Task: estimate the r2SCAN result for Mg<sub>2</sub>ZnBN<sub>3</sub> (P6<sub>3</sub>/mmc).
Answer: shear modulus 45 GPa and Young's modulus 119 GPa

Q: What does r2SCAN give for ZnBe<sub>3</sub>Se<sub>4</sub> (R3m)?
A: The magnetic moment is 0.00 μB/atom.

Q: What does r²SCAN+rVV10 give for Sr<sub>2</sub>InGe (P2<sub>1</sub>/m)?
A: The magnetic moment is 0.00 μB/atom.

Q: What does r2SCAN give for Ag<sub>3</sub>AuO<sub>2</sub> (R-3m)?
A: The volume is 17.8 Å³/atom.

Q: What does r2SCAN give for a (116) slab of chalcopyrite cadmium tin phosphide?
A: The surface energy is 0.74 J/m2.

Task: estimate the r²SCAN+U result for NaCu<sub>6</sub>ScO<sub>8</sub> (Pm-3).
Answer: formation energy -1.35 eV/atom

Task: estimate the r²SCAN+rVV10 result for CeTi<sub>2</sub>O<sub>6</sub> (C2/c).
Answer: calculated band gap 1.88 eV
As measured, CeTi2O6 (C2/m) has a band gap of 2.7 eV.

Q: What does derived from displacements and Berry phases for the dielectric response (r²SCAN+U) give for Na<sub>2</sub>FeAlSi<sub>4</sub>O<sub>12</sub> (C2)?
A: The mean frequency of the polar vibrations is 289 cm⁻¹.

Task: estimate the r²SCAN, harmonic result for WSi (P4/nmm).
Answer: lowest optical phonon at Γ (negative if imaginary) by r2SCAN 176 cm⁻¹, highest phonon at Γ without the LO shift by r2SCAN 392 cm⁻¹, lowest phonon among the waves that double the cell (negative if imaginary) by r2SCAN 108 cm⁻¹, most imaginary phonon (negative, or 0 if there is none) by r2SCAN 0 cm⁻¹, top of the phonon spectrum by r2SCAN 412 cm⁻¹ and mean phonon frequency by r2SCAN 249 cm⁻¹

Task: estimate the r2SCAN result for CaAgF4 (I4/mcm).
Answer: volume 13.7 Å³/atom

Task: estimate the Boltzmann equation in r²SCAN result for InAlSb<sub>2</sub> (P-4m2).
Answer: share of the lattice thermal conductivity that is tunnelling between modes at 300 K by the Boltzmann equation in r2SCAN 0.21 %, ratio of the best direction's lattice thermal conductivity to the worst's at 300 K by the Boltzmann equation in r2SCAN 1.30, lattice thermal conductivity in its worst direction at 300 K by the Boltzmann equation in r2SCAN 14.26 W/(m K), mean width of the phonons, as a share of their frequency, at 300 K by the Boltzmann equation in r2SCAN 0.51 % and mean lattice thermal conductivity in r2SCAN at 300 K 17.06 W/(m K)

Task: estimate the Boltzmann equation in r²SCAN, with Se's mass set to 32.1 result for Cd<sub>4</sub>ZnSe<sub>5</sub> (R3m) (temperature: 300, mass of: Se, mass: 32.1).
Answer: mean lattice thermal conductivity at 300 K by the Boltzmann equation in r2SCAN, with one element's mass changed 5.85 W/(m K), lattice thermal conductivity in its best direction at 300 K by the Boltzmann equation in r2SCAN, with one element's mass changed 6.09 W/(m K), lattice thermal conductivity in its worst direction at 300 K by the Boltzmann equation in r2SCAN, with one element's mass changed 5.35 W/(m K), ratio of the best direction's lattice thermal conductivity to the worst's at 300 K by the Boltzmann equation in r2SCAN, with one element's mass changed 1.14, mean lattice thermal conductivity with one isotope of each element at 300 K by the Boltzmann equation in r2SCAN, with one element's mass changed 6.04 W/(m K) and mean width of the phonons, as a share of their frequency, at 300 K by the Boltzmann equation in r2SCAN, with one element's mass changed 1.85 %

Q: What does r²SCAN+rVV10 give for defect chalcopyrite CdAl2Se4 (I-4)?
A: The formation energy is -0.95 eV/atom.

Task: estimate the r2SCAN result for a (213) slab of palladium silicide (Pd<sub>2</sub>Si) (I4/mmm).
Answer: work function 4.73 eV
In experiments on Pd2Si (P-62m), the work function is 5.1 eV.

Q: What does r²SCAN+rVV10 give for PbSnO4 (P21212)?
A: The density is 8.51 g/cm³ and the cohesive energy is 4.42 eV/atom.

Task: estimate the r2SCAN result for AcPd2Ge2 (C2/c).
Answer: formation energy -0.80 eV/atom